r2SCAN meta-GGA gives ordered InP$_{0.875}$As$_{0.125}$ in No. 42 an electron effective mass of 0.07 m_e.

r2SCAN meta-GGA predicts that cesium manganese bromide in No. 194 (+1% (0001) biaxial strain) (remark: not the ground state) has an electron effective mass of 1.50 m_e.

TASK predicts that Ge$_{6}$H$_{22}$N$_{2}$O$_{6}$P$_{2}$ in No. 14 has an electron effective mass of 1.09 m_e.

r2SCAN meta-GGA predicts that LiTaO3 in Fd-3m has an electron effective mass of 0.70 m_e.

DFT (PBEsol) predicts that Be$_{2}$F$_{8}$Na$_{2}$Sr in No. 166 (strained +3.6% in shear between [11$\bar{2}$0] and [1$\bar{1}$00]) has an electron effective mass of 0.55 m_e.

HISS gives C4Cl3CoO4Ge in R3 an electron effective mass of 2.54 m_e.

DFT-LDA predicts that HgKSbSr in No. 215 (remark: doubtful) has an electron effective mass of 0.34 m_e.

DFT (PBEsol) gives AsKO$_{6}$Sn$_{2}$ in No. 38 (at p = 6 GPa) an electron effective mass of 0.41 m_e.